Computed values

When a primary Ge recoil in cubic SiGe (F4̄3m) (144-atom simulation box at 0 K, 4 bonded Si neighbours, knock-on along [-0.2 -1 -0.57] at 29° to the direction towards one of them, Si atom 2.1 Å forward along the recoil axis and 1.2 Å off it) is calculated with r2SCAN molecular dynamics (remark: not checked against measurements; from the kinematics of one head-on collision with a free atom), the E_min of Xe ions to transfer Ed (any surviving defect) is 23.5 eV and the minimum incident electron energy to transfer the threshold displacement energy (any surviving defect) is 485 keV.
When the reaction Si (adatom) + Ga (top layer) → Si (top layer) + Ga (adatom) (an adatom's exchange into the top layer) on clean GaN(11-20) (1.14 nm² cell) is calculated with HSE06-D3(BJ)//r2SCAN+rVV10 (remark: not checked against measurements; its electronic state is in doubt), the Ea is 0.91 eV and the reverse barrier is 3.11 eV.
We ran DFT (PBEsol) on the Al adatom on Al/Lu-terminated C15 Al2Lu(110) (ideal bulk truncation, energetically most favorable termination) (remark: the same calculation in r2SCAN missed its lab check on pure metals' adatoms; this ideal face wouldn't be stable in equilibrium) and found that its activation energy for migration along [1̄10] is 1.65 eV.
We ran r2SCAN+rVV10 on monoclinic ZrO₂ (P21/c) (epitaxially strained to the (101) plane of the polar phase at -1% biaxial strain, in its own lowest-energy orientation) (remark: not checked against measurements; the monoclinic phase is strongly distorted) and found that its calculated bandgap energy is 4.8 eV.
When an adatom of C on free-standing monolayer 1T-SnS2 is calculated with rev-vdW-DF2 (remark: the same atoms are lower as another defect; not checked against measurements), the formation energy when neutral (from graphite) is 4.01 eV.
We ran RPBE//rev-vdW-DF2 on the ALD surface step Ni(CH₃CH(CH₃)NC(CH₃)NC(CH₃)CH₃)* → Ni* + CH₃CH(CH₃)NC(CH₃)NC(CH₃)CH₃* on the Al/Ni-terminated NiAl(110) slab and found that its activation energy (Ea) relative to the adsorbed reactant state is 0.80 eV.
We ran transition-state theory on optB88-vdW//r2SCAN+rVV10 (no better than guessing on published processes) on the initial uptake of trimethylaluminium with no inhibitor on bare Co(0001) versus amorphous SiO2 with 4.1 OH per nm² (precursor at 10 Pa) (remark: r2SCAN+rVV10 missed its lab check on sticking probabilities; first steps on ideal surfaces, not a film's selectivity; one patch of a glass that a learned potential made; the slab has a lower form; this approach missed its lab check on selectivity; uptake on Co(0001) may be too high) and found that its log10[uptake rate on Co(0001) / uptake rate on SiO₂] at 150 °C is -0.1.
We ran DFT (r2SCAN) on Pt5AgSi (P4/mmm) (r2SCAN structure) and found that its G/A (ballistic) across (001) is 0.877 ×10¹⁵ S/m², its G/A (ballistic) across (100) is 0.881 ×10¹⁵ S/m², its G/A (ballistic) across (110) is 0.867 ×10¹⁵ S/m², its G/A (ballistic) across (101) is 0.918 ×10¹⁵ S/m² and its G/A (ballistic) across (111) is 0.872 ×10¹⁵ S/m².